DFT results

2L BN (parallel stacking, Ab Bc → Ab Ca sliding), compressive normal stress of 0.5 GPa across the layers, letters run bottom to top, capital letters denote anions by r2SCAN+rVV10 (remark: not checked against measurements) -> Frenkel-Kontorova shear soliton energy 0.805 eV/nm, Frenkel-Kontorova tensile soliton energy 1.282 eV/nm, tensile DW width (FK model) 10.17 nm
sliding parallel H-MoTe2 bilayer (initial stacking AbA BcB, final stacking AbA CaC), site order: bottom to top, uppercase = anion by r2SCAN+rVV10 (remark: not checked against measurements) -> Frenkel-Kontorova shear soliton energy 0.832 eV/nm, Frenkel-Kontorova tensile soliton energy 1.339 eV/nm, tensile DW width (FK model) 5.90 nm
parallel bilayer of WSi2N4 sliding from AbBcBbA BcCaCcB to AbBcBbA CaAbAaC stacking, site order: bottom to top, uppercase = anion by rev-vdW-DF2 (remark: not checked against measurements; sensitive to the choice of valence shells) -> Frenkel-Kontorova shear soliton energy 1.567 eV/nm, Frenkel-Kontorova tensile soliton energy 2.610 eV/nm, tensile DW width (FK model) 12.46 nm